Simulation summary

When RuWCN (I4₁md) (on the lattice of TiWCN) is calculated with HSE06, the theoretical band gap is 0.0 eV.